Task: estimate the rVV10 result for SnGeO3 (space group P21/c).
Answer: calculated direct band gap 1.862 eV

Q: What does DFT (PBEsol) give for the (010) surface of Cd3HgS3Se (space group Cm) (4.2 Å film)?
A: The EA is 3.89 eV.

Task: estimate the HSE06 hybrid DFT result for the (112̄0) Mg₂RhSr surface (space group R3m) (t_film = 11.5 Å) (remark: doubtful: it includes the strain energy of another functional's geometry).
Answer: E_surf 0.74 J/m2

Task: estimate the r2SCAN+D3(BJ)-ATM result for the point defect Tl_Hg in AlClHgS (space group P3m1) (on 1 of 9 sublattice sites).
Answer: calculated width of the largest electronic gap close to E_F 1.514 eV and calculated energy gap between occupied and unoccupied states 0.000 eV

Q: What does r2SCAN+rVV10 give for the point defect Ba_Zr in 1T-Te₂Zr (space group P3̄m1) (on 1 of 9 sublattice sites)?
A: The a is 4.102 Å, the c-axis length is 6.620 Å, the average nearest-neighbor distance at the 6-coordinate dopant site is 3.249 Å and the volume change per atom is 4.281 %.

Task: estimate the r2SCAN+D3(BJ) result for a 2D sheet of Hf₄Se₁₀Zr (space group C2/m) (1L).
Answer: EA 4.97 eV

Q: What does HSE06 hybrid DFT give for the point defect Cu_V in MgO₄V₂ (space group I4₁/amd) (on 1 of 8 sublattice sites)?
A: The average DOS within approximately ±0.4 eV of the Fermi level is 0.092 states/eV per atom, the total magnetization of the cell is 0.000 μ_B and the max. atomic spin moment m_s is 1.635 μ_B.

Q: What does DFT (PBEsol) give for InNb₂Rh₂ (space group I4/mmm)?
A: The calculated electronic band gap is 0.00 eV.

Q: What does BEEF-vdW give for the point defect Pd_Pt in PtRu (space group C2/m) (on 1 of 18 sublattice sites)?
A: The average DOS within approximately ±0.4 eV of the Fermi level is 1.032 states/eV per atom.

Q: What does PET-OMat-S (machine-learned potential) give for CoCuInBi (space group Pmc21)?
A: The minimum optical phonon frequency ω_min at the Γ point (imaginary modes negative) is 59.93 cm^-1.

Q: What does SevenNet-0 (machine-learned potential) give for As₃PV₁₂ (space group Fm3̄)?
A: The volume per atom is 13.3 Å3/atom.

Q: What does DFT (PBEsol) give for BaPt₂Y (space group P4/mmm)?
A: The ΔE_f is -0.93 eV atom⁻¹.

Task: estimate the HSE06 hybrid DFT result for the (010) NOSc₂ surface (space group C2/c) (t_film = 12.5 Å).
Answer: average DOS within approximately ±0.2 eV of the Fermi level 0.304 states/eV per atom

Q: What does DFT-LDA give for a 2D sheet of BiSSbTe₂ (remark: doubtful: it includes the strain energy of another functional's geometry)?
A: The ΔE_f is -0.19 eV atom⁻¹.

Q: What does DFT (PBEsol) give for the neutral point defect Vac_Sc in BaHfO₆Sc₂ (space group Pmc2₁) (40-atom simulation cell, with respect to the elemental phases)?
A: The formation energy is 12.35 eV.

Q: What does HSE06 hybrid DFT give for Al₆Ni₃PtRu₂ (space group P4/mmm)?
A: The average DOS within approximately ±0.4 eV of the Fermi level is 0.231 states/eV per atom.

Task: estimate the DFT (PBEsol) result for LuScB2O6 (space group R-3).
Answer: volume per atom 10.5 Å3/atom

Q: What does DFT (PBEsol) give for Fe substituting for Co in CoC4N6 (space group Pnnm) (1 in 4)?
A: The total magnetization of the cell is 3 μ_B and the max. atomic spin moment m_s is 0.821 μ_B.

Task: estimate the HSE06+D3(BJ) result for In₆SSe₅ (space group P3m1).
Answer: calculated width of the largest electronic gap close to E_F 1.188 eV and calculated energy gap between occupied and unoccupied states 1.188 eV

Q: What does r2SCAN meta-GGA give for the (001) surface of Ti2MoGe2Si4 (space group C222) (19.6 Å film)?
A: The WF is 3.73 eV.

Task: estimate the BEEF-vdW result for the neutral point defect Vac_Ti in CuSbTi (space group I4/mmm) (supercell of 30 atoms).
Answer: average DOS within approximately ±0.4 eV of the Fermi level 0.567 states/eV per atom

Task: estimate the PET-MAD-S 1.6 (machine-learned potential) result for Sc₄ZnZr (space group P4/mmm).
Answer: volume per atom 22.8 Å3/atom

Q: What does r2SCAN meta-GGA give for the point defect Li_Mg (next to 12 Mg) in Mg₇Sb (space group Fm3̄m) (on 1 of 28 sublattice sites)?
A: The average DOS within approximately ±0.4 eV of the Fermi level is 0.375 states/eV per atom.

Q: What does DFT-LDA give for the neutral point defect Vac_Mg (20-fold site) in Ag₂Al₇Mg₃ (space group R3̄m) (supercell of 48 atoms)?
A: The average DOS within approximately ±0.4 eV of the Fermi level is 0.344 states/eV per atom.